Calculated properties

Crystal; Symmetry; System; Theory; Remark; Workfunction [eV]
Bi5SbSeTe8; -; point defect Bi_Te⁰ (site 2 of 8) in a sheet, supercell of 30 atoms; DFT (PBEsol); doubtful; 5.1
TiGeSi; C2/c; (001)-oriented surface, d_slab = 6.5 Å; r2SCAN meta-GGA; -; 3.9
TiPt3; -; (111)-oriented film, approximately 9 Å thick, with In on the outermost Pt sites; DFT (PBEsol); -; 4.0
CdSnSb2; P3m1; (11-20)-oriented surface, d_slab = 6.9 Å; DFT (PBEsol); -; 4.9